Ru₂Al₃ (I4/mmm), complex of one Ru atom on an Al site and one Al vacancy; RPBE (remark: the same calculation in r2SCAN missed its lab check on diffusion in compounds; its lowest form is Ru vacancy plus 2 × Ru on Al's site; uses lower magnetic states in which it wasn't relaxed); migration barrier in the basal plane: 1.07 eV; Q⊥c (formation plus migration), stoichiometric crystal at 300 °C: 4.21 eV; migration energy in the basal plane, referenced to the lowest-energy metastable state on the migration path: 0.80 eV; saddle-point energy relative to the unreconstructed defect, in the basal plane: 0.74 eV
3C-SiC (F-43m), Cl migration by the interstitial mechanism, path: the lowest for long-range travel, charge +1; HSE06 (remark: not checked against measurements); barrier height for migration: 1.79 eV
TiC (Fm-3m), Cu migration by the interstitial mechanism; HSE06 on r2SCAN geometries (remark: not checked against measurements; a hybrid on so coarse a k-mesh is unreliable in a metal); activation energy for migration in three dimensions: 2.11 eV
titanium diboride (P6/mmm), interstitial Cu (Cuᵢ) diffusion; RPBE on r2SCAN geometries (remark: not checked against measurements); migration barrier within the (001) plane: 1.04 eV; activation energy for migration in three dimensions: 1.75 eV; energy of the true interstitial relative to the lowest-energy configuration, in which it occupies a host site: 0.63 eV; E_m for the direct interstitial mechanism, solute never residing on a host site: 0.41 eV
tungsten semicarbide (P3̄1m), interstitial Al (Alᵢ) diffusion; HSE06 on r2SCAN geometries (remark: not checked against measurements; a hybrid on so coarse a k-mesh is unreliable in a metal); migration barrier within the (001) plane: 0.96 eV
dicopper oxide (Pn3̄m), interstitial Zn (Znᵢ) diffusion, path: the lowest for long-range travel, charge 0; PBEsol (remark: not checked against measurements); barrier height for migration: 0.71 eV
fcc Ir (Fm-3m), Si migration by the vacancy mechanism, path: the lowest for long-range travel, on Ir's site, paired with a vacancy of Ir; RPBE; barrier height for migration: 1.58 eV
Rh_ad on fcc Rh(110), in a larger cell of 160 sites, ideal cut; PBEsol (remark: the same calculation in r2SCAN missed its lab check); hopping barrier along [1̄10]: 0.58 eV; migration energy E_m for motion across [1̄10]: 0.87 eV
tantalum hemicarbide (P3̄m1), interstitial Ru (Ruᵢ) diffusion; HSE06 on r2SCAN geometries (remark: not checked against measurements; a lower, disordered structure isn't counted; a hybrid on so coarse a k-mesh is unreliable in a metal); migration barrier within the (001) plane: 2.46 eV
Nb2N (P-31m), Ag migration by the interstitial mechanism; PBEsol on r2SCAN geometries (remark: not checked against measurements); migration barrier within the (001) plane: 1.24 eV; activation energy for migration in three dimensions: 3.02 eV; highest saddle-point energy along the Ag diffusion path relative to bulk Ag: 7.98 eV
nickel monosilicide (Pnma), Siᵢ; RPBE (remark: the same calculation in r2SCAN missed its lab check on diffusion in compounds; its lowest form is Si on Ni's site plus Ni interstitial); migration energy along a: 1.54 eV; sum of defect formation energy and migration barrier along a, stoichiometric crystal at 300 °C: 4.12 eV; migration energy along a, referenced to the lowest-energy metastable state on the migration path: 0.84 eV; activation energy for migration along [010]: 1.04 eV; b-axis diffusion activation energy, E_f + E_m, stoichiometric crystal at 300 °C: 3.63 eV; diffusion barrier along [010] with the lowest metastable state along the pathway as the energy zero: 0.34 eV
tungsten (Im3̄m), interstitial B (Bᵢ) diffusion, path: the lowest for long-range travel; RPBE; barrier height for migration: 1.59 eV